When a bilayer of H-WSeTe (Se-W-Te from the bottom) with its upper layer shifted 7/12 of the cell's long diagonal from AbA AbA stacking (sites lettered from the bottom, anions in capitals, AbA BcB is at 1/3) is calculated with r2SCAN+rVV10 (remark: not checked against measurements), the energy measured from that of the AbA BcB registry is 14.49 meV per unit cell, the interlayer distance between facing atomic planes is 3.507 Å and the electrostatic potential jump from the vacuum below to the vacuum above is 1424.9 mV.
When In on Si's site next to Te on Si's site in diamond cubic Si (Fd-3m) (in its lowest form at each charge) is calculated with HSE06 (remark: a charge isn't stable at this strain), the charge transition level ε(+1/0) relative to the VBM at -2% biaxial strain in the (001) plane, most favorable defect orientation is 0.899 eV and the charge transition level ε(+1/0) relative to the VBM at +2% biaxial strain in the (001) plane, most favorable defect orientation is 0.858 eV.
We ran r2SCAN on the P_In–P_In pair in ZB InP (in its lowest form at each charge) and found that its lowest principal elastic dipole moment at charge -2 and EF = Ev (positive sign: defect expands the lattice) is -11.0 eV, its second-largest principal value of the elastic dipole tensor Pij at q = -2 with the Fermi level at the valence band edge (positive sign for expansion) is -6.7 eV and its elastic dipole tensor, max. principal value (q = -2, EF at VBM, > 0 for expansion) is 2.5 eV.
When O + AlH(CH3)2 → OH + AlH(CH2)(CH3) (abstraction, gas phase) is calculated with ωB97X-D3(BJ), the standard entropy of activation at 298 K (p° = 1 bar) on the triplet surface with respect to infinitely separated reactants is -115.7 J/(mol K) and the ΔE_ZPE (triplet TS minus separated reactants) is -13.6 kJ/mol.
When an O atom (bonded to 1 In and 3 Zn; 2.63 Å from the defect) at an O vacancy holding one H (charge -1; as H on metal; the missing O was bonded to 1 In and 3 Zn; nearest metals Zn at 1.9 Å, Zn at 2.1 Å, In at 2.3 Å, Zn at 2.4 Å and Zn at 2.8 Å) in amorphous ternary oxide containing indium and zinc in a mole ratio of 1 to 2 is calculated with LAK on r2SCAN geometries (remark: such values missed their lab check; a learned potential made the glass; it may ionize in a larger cell; metals trap two of the electrons, and in HSE06 such forms are almost never as stable as charge +1; the sign means little, as η is near 1), the ¹⁷O C_Q is -1.46 MHz.
When P diffusion along the coincidence interface of Cu(111) with bcc Ta(110) (matched at 14:10 surface cells, rotated by 10.2°, Ta strained by 3.1% and -2.7%) is calculated with RPBE (remark: the same calculation in r2SCAN missed its lab check; an idealized interface), the [-101] diffusion activation energy, migration plus any defect formation is 1.70 eV, the [1-21] diffusion activation energy, migration plus any defect formation is 1.70 eV, the activation energy difference relative to bulk diffusion, along the easiest direction is 0.41 eV and the activation energy in the easiest direction minus the bulk value, plus the segregation energy is -0.81 eV.
We ran PBEsol on r2SCAN geometries on Zr dissolved in RuAl (Pm-3m, No. 221) (rich limits set by the pure elements or spontaneous vacancies, ignoring other compounds) (remark: the same calculation in r2SCAN missed its lab check; this route is in doubt) and found that its activation energy for Ru-vacancy-mediated diffusion at equilibrium under Ru-rich conditions, referenced to the most stable site is 5.74 eV, its equilibrium Ea for Al-vacancy-assisted diffusion from the ground-state site, Ru-rich is 5.71 eV, its equilibrium Ea for Ru-vacancy-assisted diffusion from the ground-state site, Al-rich is 2.72 eV and its activation energy for Al-vacancy-mediated diffusion at equilibrium under Al-rich conditions, referenced to the most stable site is 7.70 eV.
When K on Ga's site in wurtzite GaN (P63mc) (charge 0, spin 1, about Cs symmetry, nucleus: N with 4 Ga at 1.93 to 1.96 Å, 2.83 Å from the atom with the most spin, mean of 2 alike) is calculated with r2SCAN on HSE06 geometries (remark: in a test radical the isotropic part was over 25% off the all-electron value), the ¹⁴N Fermi contact hyperfine constant is 3.08 MHz and the ¹⁴N dipolar HFCC A_dip (A∥ = A_iso + 2A_dip) is 1.45 MHz.